DFT results

At the PBEsol level, amorphous solid Ti72Al18N10 (generated by melt quenching) (remark: one sample is partly crystalline; a learned potential made the glass) shows a typical spacing between each nitrogen atom and the closest other nitrogen atom of 3.00 Å, a typical separation between each N atom and its closest Al atom of 3.37 Å, a typical separation between each N atom and its closest Ti atom of 2.02 Å, a typical spacing between each aluminum atom and the closest other aluminum atom of 2.73 Å, a typical separation between each Al atom and its closest Ti atom of 2.67 Å and a typical spacing between each titanium atom and the closest other titanium atom of 2.65 Å.